Computed values

## GeCSi4 (P-1)
DFT (r2SCAN) results
calculated band gap E_g: 0.7 eV

## RuCoAl4 (R-3m)
DFT (PBEsol) results
remark: doubtful: it includes the strain energy of another functional's geometry
heat of formation: -0.3 eV/atom